Calculated properties

the aqueous cleavage of the Ge-O bond of Ge(OH)-OGeOH (a cluster model of GeO) by H3PO4, 3 further explicit waters, etchant at 1 mol/L, associative path
functional: r2SCAN-D4/SMD//B3LYP-D4
remark: this method missed its lab check; no saddle was found, so a constrained structure stands in for it
first transition-state free energy referenced to the reactants at infinite separation (germanium–oxygen bond formation, 25 °C): 7.0 kJ mol⁻¹
Gibbs energy of the third transition state relative to the separated reactants (Ge-O forms and Ge-O breaks, 25 °C): -6.8 kJ/mol